Simulation summary

amorphous SiO2 with 4.1 OH per nm², reaction [CHO2]* + Mo(CO)6 → [CHO2]Mo(CO)5* + CO at a full inhibitor layer of HCOOH (bound by HCOOH + OH* → CHO2* + H2O; 4.1 per nm²), 1.45 nm² cell by ωB97M-V//r²SCAN+rVV10 (remark: not checked against measurements; from a constrained structure, not a true saddle; one patch of a glass that a learned potential made; the slab has a lower form) → transition-state energy (relative to the separated reactants) 0.77 eV, activation barrier (from the adsorbed state) 1.35 eV